Simulation summary

Mg₂BaPAs [P3m1] by r2SCAN → lowest optical phonon at the zone centre (negative if imaginary) 94.18 cm⁻¹, mean lattice thermal conductivity at 300 K 5.512 W/(m K), lattice thermal conductivity across the c axis at 300 K 6.003 W/(m K), lattice thermal conductivity along the c axis at 300 K 4.531 W/(m K), mean lattice thermal conductivity at 300 K with a single isotope of each element 5.593 W/(m K)